Computed values

the aqueous cleavage of the Si-O bond of Si(OH)2-O in the ring Si(OH)2O(SiH2O)4 (a cluster model of SiO2) by HF2⁻, 3 further explicit waters, etchant at 1 mol/L, associative path
functional: ωB97M-V/C-PCM//B3LYP-D4
remark: this method missed its lab check; the change with temperature is unreliable
log₁₀(k<sub>TST</sub>/s⁻¹) per bond (80 °C, [etchant] = 1 M): 3.8

aqueous cleavage of the Si-O bond of SiF-O at a corner of the cage Si4O6, whose other corners bear H (a cluster model of SiO2) by HF2⁻, 3 extra explicit H2O, [etchant] = 1 M, associative pathway
functional: PBE0-D3(BJ)/SMD//B3LYP-D4
remark: this method missed its lab check; the change with temperature is unreliable
log₁₀(k<sub>TST</sub>/s⁻¹) per bond (80 °C, [etchant] = 1 M): 5.8

HF attack in water that cleaves the Si–O bond of Si(OH)<sub>3</sub>-OAs(OH)<sub>2</sub> (a molecular model of arsenic-doped oxide), 3 extra explicit H2O, [etchant] = 1 M, associative pathway
functional: r2SCAN-D4/SMD//B3LYP-D4
remark: this method missed its lab check; the change with temperature is unreliable
log₁₀(k<sub>TST</sub>/s⁻¹) per bond (80 °C, [etchant] = 1 M): 5.3

oxidation by the HO<sub>2</sub>⁻ anion in water of the Ge-Si bond in a Ge(OSiH<sub>3</sub>)<sub>2</sub>(SiH<sub>3</sub>)-SiH<sub>3</sub> cluster representing SiGe with a native oxide layer, 3 more waters included explicitly, 1 mol dm⁻³ etchant, oxidation proceeds stepwise
functional: r2SCAN-D4/SMD//B3LYP-D4
remark: this method missed its lab check; the change with temperature is unreliable; ωB97M-V's barriers for Ge and SiGe are far above those from measured etch rates
log₁₀(k<sub>TST</sub>/s⁻¹) per bond (80 °C, [etchant] = 1 M): 8.5

H<sub>3</sub>O⁺-assisted Si–O bond scission by aqueous HF in the Si(OH)<sub>3</sub>–OB(OH)<sub>2</sub> cluster model of borosilicate glass, associative reaction path, 1 M etchant as a preformed complex, 3 added explicit waters
functional: r2SCAN-D4/SMD//B3LYP-D4
remark: this method missed its lab check; the change with temperature is unreliable
log10 of the Eyring rate constant per bond (s⁻¹) at 80 °C and 1 M preassociated etchant: 3.4

the aqueous cleavage of the Si-H bond of Si(SiH3)3-H (a cluster model of silicon) by two HF, 3 further explicit waters, etchant at 1 mol/L, its parts already together, direct path with no adduct
functional: r2SCAN-D4/SMD//B3LYP-D4
remark: this method missed its lab check; the change with temperature is unreliable
log10 of the Eyring rate constant per bond (s⁻¹) at 80 °C and 1 M preassociated etchant: -1.9

Si-N bond breaking by F⁻ (aqueous, SiO_xN_y cluster model Si(OSiH<sub>3</sub>)<sub>2</sub>(NH<sub>2</sub>)-NHSiH<sub>3</sub>), 3 extra explicit H2O, [etchant] = 1 M, associative pathway
functional: ωB97M-V/C-PCM//B3LYP-D4
remark: this method missed its lab check; the change with temperature is unreliable; ωB97M-V's Si-N barriers are far below those from measured etch rates
log₁₀(k<sub>TST</sub>/s⁻¹) per bond (80 °C, [etchant] = 1 M): -1.9

aqueous cleavage of the Si-O bond of Si(CH3)3-OSi(OH)3 (a cluster model of a silylated oxide or low-k film) by water, +3 explicit H2O, pure H2O, direct, no adduct
functional: PBE0-D3(BJ)/SMD//B3LYP-D4
remark: this method missed its lab check; the change with temperature is unreliable
log10 k (Eyring, per bond, k in s⁻¹, 80 °C, pure water): -10.7
log10 k (Eyring, per bond, k in s⁻¹, 160 °C, pure water): -7.8